{"formula": "cubic BaSi₂", "sg": "No. 212", "case": "+1.5% uniaxial strain along [001], other dimensions held", "xc": "hybrid DFT (HSE06)", "minimum optical phonon frequency ω_min at the Γ point (imaginary modes negative) [cm-1]": 54.93}
{"formula": "tetragonal Al₃AsSb₂", "sg": "No. 119", "case": "-1.2% biaxial strain in the (001) plane", "xc": "PET-OMAD-S+D3(BJ) (machine-learned potential)", "strain energy per atom [meV per atom]": 1.985, "direction-averaged in-plane stress σ_ip (positive for tension) [GPa]": -1.011}
{"formula": "monoclinic NaO₃", "sg": "No. 4", "case": "at 10 GPa", "xc": "DFT (PBEsol)", "remark": "doubtful: the cells may differ in a second way, such as a distortion that only some of them made, so their differences needn't come from the stated change", "N(E) within ~0.2 eV of E_F [states/eV per atom]": 0.518}
{"formula": "tetragonal SrClI", "sg": "No. 129", "case": "on the lattice of SrBrI", "xc": "DFT (r2SCAN)", "computed E_g [eV]": 4.5}
{"formula": "SrLaNO", "sg": "R3m", "xc": "SCAN+rVV10", "E_form [eV/atom]": -2.3}
{"formula": "tetragonal BaMoO₄", "case": "-0.75% biaxial strain in the (001) plane", "experiment": "unstrained BaMoO4 (I41/a): density 4.975 g/cm³ (298 K); unstrained BaMoO4 (scheelite, I41/a): a = 5.56, c = 12.76 Å", "xc": "DFT (r2SCAN)", "a-axis lattice constant [angstrom]": 5.574, "c-axis lattice parameter [angstrom]": 12.86, "mass density [g/cm3]": 4.943, "mean NN distance [angstrom]": 1.935, "shortest Mo–neighbor distance in the first coordination shell [angstrom]": 1.771, "d_max from Mo to its first coordination shell [angstrom]": 1.771}
{"formula": "orthorhombic Ca₂Fe₃CoSi₄", "sg": "No. 21", "xc": "DFT (r2SCAN)", "remark": "doubtful", "E_form [eV/atom]": -0.4}
{"formula": "rhombohedral Nb₂V₃Fe", "sg": "No. 166", "case": "+3% biaxial strain in the (0001) plane", "xc": "DFT (r2SCAN)", "a-axis lattice constant [angstrom]": 5.172, "c-axis lattice parameter [angstrom]": 11.53, "mass density [g/cm3]": 7.355, "mean NN distance [angstrom]": 2.564, "shortest Fe–neighbor distance in the first coordination shell [angstrom]": 2.434, "d_max from Fe to its first coordination shell [angstrom]": 2.434}
{"formula": "orthorhombic VAg₂", "sg": "No. 63", "xc": "PBEsol+SOC", "remark": "not the ground state", "computed E_g [eV]": 0.0}
{"formula": "rhombohedral Be₂Pb₃S₃Se₂", "sg": "No. 166", "xc": "DFT (r2SCAN)", "remark": "without LO-TO splitting", "ω_max(Γ) [cm-1]": 363}
{"formula": "orthorhombic Sn₄Se₂STe", "sg": "No. 65", "xc": "SevenNet-l3i5 (machine-learned potential)", "atomic volume [Å^3/atom]": 28}
{"formula": "rhombohedral LiAgTa₂O₆", "sg": "No. 146", "xc": "DFT (LDA)", "atomic volume [Å^3/atom]": 11}
{"formula": "cubic YPd₂Sn", "sg": "No. 225", "case": "at 7.5 GPa", "xc": "hybrid DFT (HSE06)", "remark": "without LO-TO splitting", "ω_max(Γ) [cm-1]": 189}
{"formula": "orthorhombic Ca₂NiRh", "sg": "No. 71", "xc": "HISS", "computed E_g [eV]": 0.0}
{"formula": "orthorhombic HfTiPd₂W₂", "sg": "No. 44", "xc": "hybrid DFT (HSE06)", "atomic volume [Å^3/atom]": 17}
{"formula": "monoclinic Pb₃S₂Cl₂", "sg": "No. 12", "xc": "DFT (r2SCAN)", "mass density [g/cm3]": 5.567, "mean NN distance [angstrom]": 2.824, "a-axis lattice constant [angstrom]": 13.97, "b [angstrom]": 4.207, "c-axis lattice parameter [angstrom]": 7.922, "interaxial angle β in the conventional cell [°]": 104.3}
{"formula": "cubic Mg₃GeN", "sg": "No. 221", "xc": "DFT (LDA)", "atomic volume [Å^3/atom]": 15}
{"formula": "triclinic Na₂La₄Ta₂S₁₁O", "sg": "No. 1", "case": "at 4.5 GPa", "xc": "DFT (r2SCAN)", "a-axis lattice constant [angstrom]": 6.294, "b [angstrom]": 7.126, "c-axis lattice parameter [angstrom]": 9.435, "mass density [g/cm3]": 5.228, "mean NN distance [angstrom]": 2.448, "shortest La–neighbor distance in the first coordination shell [angstrom]": 2.498}
{"formula": "triclinic Co₄As₂P₂SeS₃", "sg": "No. 1", "xc": "DFT (PBEsol)", "remark": "doubtful", "hole conductivity effective mass (directional harmonic mean) [m0]": 0.464}
{"formula": "cubic SrCaAuBi", "sg": "No. 216", "xc": "DFT (r2SCAN)", "E_form [eV/atom]": -0.9}
{"formula": "trigonal InGa₅PSb₅", "sg": "No. 156", "xc": "DFT (r2SCAN)", "minimum optical phonon frequency ω_min at the Γ point (imaginary modes negative) [cm-1]": 28.08, "directionally averaged lattice thermal conductivity κ_L at room temperature [W/m-K]": 9.721, "lattice thermal conductivity perpendicular to the c axis at room temperature [W/m-K]": 11.33, "average κ_L at room temperature (isotopically pure) [W/m-K]": 9.853}
{"formula": "Mg2TaIn", "sg": "P4/mmm", "case": "on the lattice of Mg2HfIn", "xc": "DFT (PBEsol)", "computed E_g [eV]": 0.0}
{"formula": "tetragonal KVBr₄Cl₂", "sg": "No. 119", "xc": "r²SCANh", "remark": "doubtful: it includes the strain energy of another functional's geometry", "mixing enthalpy with respect to F-43m KVCl₆ and F-43m KVBr₆ [meV per atom]": -4.257}
{"formula": "orthorhombic GaB₂P₃", "sg": "No. 44", "xc": "AM05", "atomic volume [Å^3/atom]": 14}
{"formula": "orthorhombic HfTaN", "sg": "No. 31", "xc": "hybrid DFT (HSE06)", "E_form [eV/atom]": -1.2}
{"formula": "cubic Ti₆PdCu", "sg": "No. 200", "xc": "DFT (PBEsol)", "N(E) within ~0.2 eV of E_F [states/eV per atom]": 1.294, "isotropic shear modulus μ (Hill approximation) [GPa]": 48.53, "E_Hill [GPa]": 130.6, "elastic stiffness c11 [GPa]": 230.7, "elastic stiffness c12 [GPa]": 96.37, "elastic stiffness c44 [GPa]": 38.95}
{"formula": "tetragonal YGa₃Al₂N₆", "sg": "No. 115", "xc": "hybrid DFT (HSE06)", "computed E_g [eV]": 2.8}
{"formula": "orthorhombic Zr₆Cr₃Ir₂Pt", "sg": "No. 65", "xc": "PET-OMat-S (machine-learned potential)", "v_t (polycrystal) [km s⁻¹]": 2.261, "Debye temperature from elastic constants [K]": 290.4}
{"formula": "CuAgSn", "sg": "R-3m", "xc": "HSE03", "N(E) within ~0.2 eV of E_F [states/eV per atom]": 0.241}
{"formula": "PtZnAgSb", "sg": "F-43m", "xc": "LAK", "remark": "doubtful: it includes the strain energy of another functional's geometry", "E_form [eV/atom]": 0.1}
{"formula": "CeZn2GaAl", "sg": "Imm2", "xc": "PBEsol+SOC", "magnetic moment per atom [μ_B/atom]": 0.1}
{"formula": "ZrSn2Se6", "sg": "C2/m", "xc": "hybrid DFT (HSE06)", "computed E_g [eV]": 0.7}